{"compound": "K₅CoPoO₂", "space_group": "P4/mmm", "method": "r²SCAN+rVV10", "mean Bader charge (K) [e]": 0.77, "mean Bader charge (Co) [e]": 0.27, "mean Bader charge (Po) [e]": -1.48, "mean Bader charge (O) [e]": -1.32}
{"compound": "Ac₂NiO₄", "space_group": "I4/mmm", "method": "r²SCAN+U", "mean Bader charge (Ni) [e]": 1.25, "mean Bader charge (Ac) [e]": 2.22, "mean Bader charge (O) [e]": -1.42}
{"compound": "ZnGaAlTe4", "space_group": "I-4", "method": "r²SCAN+rVV10", "mean Bader charge (Zn) [e]": 0.58, "mean Bader charge (Ga) [e]": 0.70, "mean Bader charge (Al) [e]": 1.98, "mean Bader charge (Te) [e]": -0.81}
{"compound": "SrGaSnH", "space_group": "P3m1", "method": "DFT (r2SCAN)", "mean Bader charge (Sr) [e]": 1.44, "mean Bader charge (Ga) [e]": -0.03, "mean Bader charge (Sn) [e]": -0.81, "mean Bader charge (H) [e]": -0.59}
{"compound": "La₄MgZn", "space_group": "P4/mmm", "method": "DFT (r2SCAN)", "mean Bader charge (La) [e]": 0.49, "mean Bader charge (Mg) [e]": -0.65, "mean Bader charge (Zn) [e]": -1.31}
{"compound": "SrAg₂GeF₈", "space_group": "P2/m", "method": "DFT (r2SCAN)", "mean Bader charge (Ag) [e]": 0.80, "mean Bader charge (Sr) [e]": 1.75, "mean Bader charge (Ge) [e]": 2.79, "mean Bader charge (F) [e]": -0.77}
{"compound": "NaNb₃Cl₈", "space_group": "R3̄m", "method": "DFT (r2SCAN)", "mean Bader charge (Na) [e]": 0.88, "mean Bader charge (Nb) [e]": 1.48, "mean Bader charge (Cl) [e]": -0.67}
{"compound": "Cs₈O₃I₂", "space_group": "C2/m", "method": "r²SCAN+rVV10", "mean Bader charge (Cs) [e]": 0.75, "mean Bader charge (O) [e]": -1.45, "mean Bader charge (I) [e]": -0.83}
{"compound": "MgAg12Al3", "space_group": "P4/mmm", "method": "DFT (r2SCAN)", "mean Bader charge (Mg) [e]": 1.57, "mean Bader charge (Ag) [e]": -0.38, "mean Bader charge (Al) [e]": 1.00}
{"compound": "NiPdGe", "space_group": "P6̄2m", "method": "DFT (r2SCAN)", "mean Bader charge (Ni) [e]": -0.01, "mean Bader charge (Pd) [e]": -0.23, "mean Bader charge (Ge) [e]": 0.24}
{"compound": "Ag₄SF₂", "space_group": "P2/m", "method": "DFT (r2SCAN)", "mean Bader charge (Ag) [e]": 0.51, "mean Bader charge (S) [e]": -0.58, "mean Bader charge (F) [e]": -0.74}
{"compound": "Y₄TiRh₅", "space_group": "P4/mmm", "method": "DFT (r2SCAN)", "mean Bader charge (Y) [e]": 1.60, "mean Bader charge (Ti) [e]": 1.49, "mean Bader charge (Rh) [e]": -1.57}
{"compound": "MnNi₃Zn₂", "space_group": "P4/mmm", "method": "DFT (r2SCAN)", "mean Bader charge (Mn) [e]": 0.61, "mean Bader charge (Ni) [e]": -0.35, "mean Bader charge (Zn) [e]": 0.22}
{"compound": "Na₅H₇Se₄O₁₈", "space_group": "P1̄", "method": "DFT (r2SCAN)", "mean Bader charge (Na) [e]": 0.91, "mean Bader charge (H) [e]": 0.64, "mean Bader charge (Se) [e]": 2.96, "mean Bader charge (O) [e]": -1.16}
{"compound": "RhSCl", "space_group": "P3m1", "method": "r²SCAN+rVV10", "mean Bader charge (Rh) [e]": 0.68, "mean Bader charge (S) [e]": -0.22, "mean Bader charge (Cl) [e]": -0.47}
{"compound": "AgPdSe₃", "space_group": "C2/m", "method": "DFT (r2SCAN)", "mean Bader charge (Ag) [e]": 0.32, "mean Bader charge (Pd) [e]": 0.25, "mean Bader charge (Se) [e]": -0.19}
{"compound": "rhombohedral CoZrF₆", "method": "r²SCAN+U", "mean Bader charge (Co) [e]": 1.61, "mean Bader charge (Zr) [e]": 2.91, "mean Bader charge (F) [e]": -0.75}
{"compound": "CrRh₆Al", "space_group": "P4/mmm", "method": "DFT (r2SCAN)", "mean Bader charge (Cr) [e]": 1.04, "mean Bader charge (Rh) [e]": -0.51, "mean Bader charge (Al) [e]": 2.03}
{"compound": "Li(N₂H₄)₂(BH₄)", "space_group": "Pca2₁", "method": "r²SCAN+rVV10", "mean Bader charge (Li) [e]": 0.89, "mean Bader charge (B) [e]": 1.79, "mean Bader charge (N) [e]": -0.81, "mean Bader charge (H) [e]": 0.05}
{"compound": "NaCdAuTe₂", "space_group": "Pccm", "method": "r²SCAN+rVV10", "mean Bader charge (Na) [e]": 0.84, "mean Bader charge (Cd) [e]": 0.64, "mean Bader charge (Au) [e]": -0.42, "mean Bader charge (Te) [e]": -0.53}
{"compound": "Cs₃KAu₂As₂", "space_group": "Pm", "method": "r²SCAN+rVV10", "mean Bader charge (Cs) [e]": 0.70, "mean Bader charge (K) [e]": 0.77, "mean Bader charge (Au) [e]": -0.55, "mean Bader charge (As) [e]": -0.89}
{"compound": "Sc₆Cu₅Ga", "space_group": "Cmmm", "method": "DFT (r2SCAN)", "mean Bader charge (Sc) [e]": 1.49, "mean Bader charge (Cu) [e]": -1.48, "mean Bader charge (Ga) [e]": -1.55}
{"compound": "YRh₄B", "space_group": "P6/mmm", "method": "DFT (r2SCAN)", "mean Bader charge (Y) [e]": 1.83, "mean Bader charge (Rh) [e]": -0.46, "mean Bader charge (B) [e]": 0.02}
{"compound": "Ba2S", "space_group": "P4/nmm", "method": "r²SCAN+rVV10", "mean Bader charge (Ba) [e]": 0.76, "mean Bader charge (S) [e]": -1.52}